{"formula": "CrB-type yttrium monosilicide", "case": "+1.2% biaxial strain in the (100) plane", "xc": "MACE-MPA-0 (machine-learned potential)", "cell volume per atom [Å³/atom]": 22.1}
{"formula": "CoPtPdZn", "sg": "Pmm2", "case": "+1% biaxial strain in the (100) plane", "xc": "DFT (PBE)", "N(E_F) [states/eV per atom]": 0.862, "Fermi velocity averaged over the Fermi surface [10⁵ m/s]": 2.844, "DOS spin polarization near E_F [%]": -69.80, "highest spin moment of any atom [Bohr magnetons]": 1.999, "total energy per atom referenced to zero strain [meV per atom]": 2.599, "mean biaxial stress (tension positive) [GPa]": 2.963}